rSCAN run on MgS (space group P6_3mc) finished: calculated band gap = 4.12 eV